First-principles data

scandium indium aluminum nitride Sc₂InAl₂N₅ (space group R-3m, no. 166)
functional: PBEsol
remark: without LO-TO splitting
highest phonon wavenumber at q = 0 (without LO–TO splitting): 711 cm-1